bare (111)-oriented palladium surface, ordered monolayer of the thiol C8H18S (R-SH → RS* + ½ H2, R = octyl), 3.81 × 10¹⁴ molecules/cm², 1 per cell
functional: BEEF-vdW on rev-vdW-DF2 geometries
remark: not checked against measurements; r2SCAN+rVV10's magnetism here may be an artefact
per-molecule reaction energy ΔE_r (from the uncoated surface and gaseous reactant, ΔE_r < 0 favorable): -1.62 eV
bare-surface work function Φ_0: 5.48 eV

zinc blende AlN with Ca on 8.33% of the cation sites and Sn on 8.33% of the cation sites, stress-free, one quasi-random Al40Ca4Sn4N48 cell
functional: DFT-LDA
remark: not checked against measurements
a-axis lattice constant: 4.452 Å

MgO (Fm-3m), B on Mg's site next to a vacancy of Mg, charge 0, spin 1/2, about Cs symmetry, nucleus: Mg with 6 O at 2.03 to 2.14 Å, 2.14 Å from the atom with the most spin, mean of 2 alike, the lower in isotropic coupling's size of 2 such
functional: HSE
remark: HSE06, which gave the structure, may spread the hole too far; the isotropic part lacks core polarization
smallest-magnitude principal value of the ²⁵Mg hyperfine tensor: 1.40 MHz
magnesium-25 hyperfine interaction along the principal axis of second-strongest coupling: 2.07 MHz
²⁵Mg principal hyperfine coupling constant of largest magnitude: 2.12 MHz

silicon-rich hydrogenated amorphous silicon nitride (SiN:H) with 13% H (modelled as Si52N56H16), reaction Si-Si + H2 → Si-H + H-Si of one molecule with one Si-Si bond, at one 2.43 Å bond picked as typical, with the attacked Si bonded to 1 H, 2 N and 1 Si, and the leaving Si to 3 N and 1 Si at angles of 91°, 98° and 145° to the bond
functional: r2SCAN+rVV10
remark: this method missed its lab check on reaction energies; the glass is a bond-switching model
energy of reaction from the separated gas molecule and glass, negative when energetically favored: 0.03 eV